formula	symmetry	case	method	remark	result
WPd7	I4/mmm	-	HSE06	-	electronic density of states near the Fermi level (within about 0.4 eV) 0.530 states/eV per atom
Ag$_5$Au$_7$	C2/m	neutral silver vacancy (V$_\text{Ag}$) (next to 4 Ag and 8 Au), 36 atoms per supercell	HSE06	-	electronic density of states near the Fermi level (within about 0.4 eV) 0.220 states/eV per atom
Rh3Pt4Pd	C2/m	-	OFR2	-	electronic density of states near the Fermi level (within about 0.4 eV) 1.609 states/eV per atom
Au$_2$Ga$_2$Zn	P6$_3$/mmc	substitutional copper on the gold site (Cu$_\text{Au}$), 1 out of 12	PBEsol	-	electronic density of states near the Fermi level (within about 0.4 eV) 0.358 states/eV per atom
PtNi2Cu3Al6	I4mm	In substituting for Al (next to 6 Al, 2 Cu, 4 Ni and 2 Pt), 8.33% In	r²SCAN	-	electronic density of states near the Fermi level (within about 0.4 eV) 0.236 states/eV per atom
Ti2Cr2AlC3	P63/mmc	-	OFR2	-	electronic density of states near the Fermi level (within about 0.4 eV) 0.486 states/eV per atom; spin polarisation near the Fermi level 30.35 %; largest local magnetic moment (spin contribution) 1.269 μ_B
Ta2MoN3	P-6m2	neutral Mo vacancy, 24-atom cell	HSE06	-	electronic density of states near the Fermi level (within about 0.4 eV) 0.220 states/eV per atom
MgLaSn	I4/mmm	neutral La vacancy, 30-atom cell	r²SCAN	doubtful: the average over energy may be far from the value at the Fermi level itself, and can even change the other way	electronic density of states near the Fermi level (within about 0.4 eV) 0.501 states/eV per atom
Ir$_4$MgY	F-43m	substitutional platinum on the iridium site (Pt$_\text{Ir}$), 6.25% Pt substitution	HSE06	doubtful: the k-mesh, or the interpolation on it, may be too coarse	electronic density of states near the Fermi level (within about 0.4 eV) 0.567 states/eV per atom
ScTiAl6	P4/mmm	-	HSE12s	-	electronic density of states near the Fermi level (within about 0.4 eV) 0.335 states/eV per atom
Mo3Co	Pm-3n	Ru substituting for Co, 1 in 8	PBEsol	-	electronic density of states near the Fermi level (within about 0.4 eV) 1.116 states/eV per atom; spin polarisation near the Fermi level -13.23 %; net spin magnetic moment per cell 9.046 μ_B; largest local magnetic moment (spin contribution) 1.012 μ_B
AlCo$_2$Ni	P4/mmm	neutral nickel vacancy (V$_\text{Ni}$), 32 atoms per supercell	r²SCAN	-	electronic density of states near the Fermi level (within about 0.4 eV) 0.698 states/eV per atom; spin polarisation near the Fermi level -55.85 %; net spin magnetic moment per cell 25.2 μ_B; largest local magnetic moment (spin contribution) 1.708 μ_B
TiPd5Si	P4/mmm	neutral Pd interstitial, 28-atom cell	TASK	-	electronic density of states near the Fermi level (within about 0.4 eV) 0.290 states/eV per atom
PdPt$_2$Se$_6$	P-31m	-	r²SCAN	-	electronic density of states near the Fermi level (within about 0.4 eV) 0.262 states/eV per atom
Ag$_2$AuMg$_3$	P-3m1	neutral magnesium vacancy (V$_\text{Mg}$) (next to 7 Ag and 1 Au), 36 atoms per supercell	HSE06	-	electronic density of states near the Fermi level (within about 0.4 eV) 0.246 states/eV per atom
Al$_3$Sc$_2$Zn	Pmm2	-	BLYP	doubtful	electronic density of states near the Fermi level (within about 0.4 eV) 0.555 states/eV per atom
ordered SrCu$_2$Sn$_{0.5}$Ge$_{1.5}$	P-4m2	neutral copper-on-tin antisite (Cu$_\text{Sn}$), 40 atoms per supercell	LDA	-	electronic density of states near the Fermi level (within about 0.4 eV) 0.412 states/eV per atom
AsTi (001) surface	P2$_1$3	12.5 Å thick	HSE06	-	electronic density of states near the Fermi level (within about 0.4 eV) 0.381 states/eV per atom
AlMn$_2$Mo	Fm-3m	neutral manganese-on-molybdenum antisite (Mn$_\text{Mo}$), 32 atoms per supercell	PBEsol	-	electronic density of states near the Fermi level (within about 0.4 eV) 0.876 states/eV per atom; spin polarisation near the Fermi level -43.60 %; net spin magnetic moment per cell 10.93 μ_B; largest local magnetic moment (spin contribution) 1.655 μ_B
CaCu$_6$Sb$_4$	P3	neutral antimony self-interstitial (Sb$_\text{i}$), 33 atoms per supercell	HSEsol	-	electronic density of states near the Fermi level (within about 0.4 eV) 0.303 states/eV per atom
Zr6TiBi2	P-62m	Hf substituting for Zr (14-fold site), 5.56% Hf	PBEsol	-	electronic density of states near the Fermi level (within about 0.4 eV) 0.817 states/eV per atom
2H-NbS$_2$	P6$_3$/mmc	substitutional phosphorus on the sulfur site (P$_\text{S}$), 2.78% P substitution	r2SCAN+D3(BJ)	doubtful: the cells may differ in a second way, such as a distortion that only some of them made, so their differences needn't come from the stated change	electronic density of states near the Fermi level (within about 0.4 eV) 0.548 states/eV per atom
BaInPt$_2$Sn	P-1	neutral tin-on-indium antisite (Sn$_\text{In}$), 30 atoms per supercell	r²SCAN	-	electronic density of states near the Fermi level (within about 0.4 eV) 0.508 states/eV per atom
purple plague (AuAl2)	Fm-3m	Mg substituting for Al, 12.5% Mg	MS-B86bl	doubtful	electronic density of states near the Fermi level (within about 0.4 eV) 0.368 states/eV per atom